| crystal | symmetry | functional | Drude plasma frequency [eV] | RMS Fermi velocity [×10⁵ m/s] | product of resistivity and mean free path [×10⁻¹⁶ Ω m²] | smallest intraband plasma frequency [eV] | ωp,max [eV] | product of bulk resistivity and mean free path (ρ0λ) along the optimal axis [×10⁻¹⁶ Ω m²] |
|---|---|---|---|---|---|---|---|---|
| Sc₆RuCu | I4/mmm | r2SCAN meta-GGA | 2.33 | 2.32 | 24.1 | 1.27 | 2.71 | 18.6 |